Calculated properties

ScCu2GaO4 (space group P-3m1, No. 164), (0001) plane strained biaxially by +1.5% | PBE | out-of-plane strain normal to (0001): -0.712 %
In3GaSbAs3 (space group R3m, No. 160), (0001) plane strained biaxially by +0.5% | PBE | out-of-plane strain normal to (0001): -0.260 %
InAlPSb (space group R3m, No. 160), (0001) plane strained biaxially by -2% | r2SCAN | out-of-plane strain normal to (0001): 1.093 %
CoCuIn (space group P3m1, No. 156), (0001) plane strained biaxially by +0.5% | LDA | out-of-plane strain normal to (0001): -0.321 %
Ga2SbAs (space group P3m1, No. 156), (0001) plane strained biaxially by +2% | PBE | out-of-plane strain normal to (0001): -0.834 %
W2Mo2Se7Te (space group P3m1), -3% biaxial strain in the (0001) plane | PBE+D3(BJ) | out-of-plane strain normal to (0001): 1.265 %
CaCu5-type SrCu5 (space group P6/mmm), -2% biaxial strain in the (0001) plane | PBEsol | out-of-plane strain normal to (0001): 2.033 %
RbLaF4 (space group R-3m, No. 166), (0001) plane strained biaxially by -0.8% | LDA | out-of-plane strain normal to (0001): 0.730 %
CrSe2 (space group P63/mmc, No. 194), (0001) plane strained biaxially by -1% | rev-vdW-DF2 | out-of-plane strain normal to (0001): 0.550 %
Pb6O (space group P-31c, No. 163), (0001) plane strained biaxially by -2% | PBEsol | out-of-plane strain normal to (0001): 2.830 %
Ti3HfCN3 (space group R3m, No. 160), (0001) plane strained biaxially by +1% | PBE | out-of-plane strain normal to (0001): -0.616 %
Hf2ZrNb3N6 (space group P3m1, No. 156), (0001) plane strained biaxially by +1% | LDA | out-of-plane strain normal to (0001): -0.926 %
WZrS3Se (space group P3m1, No. 156), (0001) plane strained biaxially by -1.2% | r2SCAN+D3(BJ) | out-of-plane strain normal to (0001): 0.411 %
MoSeTe (space group P-6m2, No. 187), (0001) plane strained biaxially by +2.25% | rev-vdW-DF2 | out-of-plane strain normal to (0001): -1.058 %
WMoS4 (space group P-3m1, No. 164), (0001) plane strained biaxially by +1% | PBE+D3(BJ) | out-of-plane strain normal to (0001): -0.324 %
TaVSn2S6TeSe (space group P3m1), +1.6% biaxial strain in the (0001) plane | rVV10 | out-of-plane strain normal to (0001): -1.174 %
Hf3Al3C5 (space group P63/mmc, No. 194), (0001) plane strained biaxially by -2% | r2SCAN | out-of-plane strain normal to (0001): 0.965 %
WMoSe2Te2 (space group P-6m2, No. 187), (0001) plane strained biaxially by -2.25% | PBE+D3(BJ) | out-of-plane strain normal to (0001): 0.976 %
WMo3S7Te (space group P3m1), +2% biaxial strain in the (0001) plane | PBE+D3(BJ) | out-of-plane strain normal to (0001): -0.654 %
Mg3Zn2O5 (space group R-3m), -4.5% biaxial strain in the (0001) plane | PBE | out-of-plane strain normal to (0001): 2.367 %
CdZnSSe (space group P3m1, No. 156), (0001) plane strained biaxially by -2.4% | PBE | out-of-plane strain normal to (0001): 1.679 %
GeBi2Sb2Te7 (space group P3m1, No. 156), (0001) plane strained biaxially by -1% | rev-vdW-DF2 | out-of-plane strain normal to (0001): 1.072 %
ScInO3 (space group R32, No. 155), (0001) plane strained biaxially by -1% | r2SCAN | out-of-plane strain normal to (0001): 1.006 %
MoRu9 (space group P-6m2, No. 187), (0001) plane strained biaxially by -1% | r2SCAN | out-of-plane strain normal to (0001): 0.580 %
VSnS2Se2 (space group P3m1), +1.5% biaxial strain in the (0001) plane | PBE+D3(BJ) | out-of-plane strain normal to (0001): -1.131 %
IrCu (space group P-6m2), +1.5% biaxial strain in the (0001) plane | PBEsol | out-of-plane strain normal to (0001): -1.179 %
WZ GaAs, (0001) plane strained biaxially by +3% | PBE | out-of-plane strain normal to (0001): -0.905 %
AgAlTe2 (space group P-3m1, No. 164), (0001) plane strained biaxially by +1.5% | PBE | out-of-plane strain normal to (0001): -1.463 %
Ge2Ga2Te5 (space group P-3m1, No. 164), (0001) plane strained biaxially by +2% | rev-vdW-DF2 | out-of-plane strain normal to (0001): -2.634 %
GaAlAsSb (space group R3m, No. 160), (0001) plane strained biaxially by -1% | PBE | out-of-plane strain normal to (0001): 0.490 %
SiSe2 (space group P3121, No. 152), (0001) plane strained biaxially by -1% | PBEsol | out-of-plane strain normal to (0001): 0.196 %
beta-Si3N4 (space group P63/m, No. 176), (0001) plane strained biaxially by -0.5% | PBEsol | out-of-plane strain normal to (0001): 0.219 %